| Crystal | Space group | Functional | Occupied S 3p band center relative to the valence band maximum [eV] |
|---|---|---|---|
| monoclinic PuNa2Cs2S4 | C2/m, no. 12 | r2SCAN+rVV10 | -1.23 |